At the SevenNet-0 (machine-learned potential) level, CuPd2V [P4/mmm, #123] (remark: doubtful: the cell and its end members may not have kept one structure) shows an energy of mixing from VCu3 and VPd3 in the P4/mmm structure of -34.51 meV/atom.